Formula	System	Theory	Remark	Result
Ga2O3 in the amorphous state	O atom (bonded to 3 Ga at 1.83 to 1.88 Å), sample 4, generated by quenching, no defect introduced	r2SCAN	such values missed their lab check; a learned potential made the glass	C_Q(¹⁷O) 6.26 MHz; quadrupole asymmetry parameter η 0.31
In-Ga-Zn oxide (amorphous, 1:1:2 metal atomic ratio)	O atom (bonded to 1 In, 1 Ga and 1 Zn; 3.32 Å from the defect) at an O vacancy (charge +2; the missing O was bonded to 2 Ga and 1 Zn; nearest metals Ga at 2.1 Å, Zn at 2.4 Å, Zn at 3.1 Å, Ga at 3.2 Å and Zn at 3.5 Å)	HSE06 on r2SCAN geometries	such values missed their lab check; a learned potential made the glass	C_Q(¹⁷O) 5.14 MHz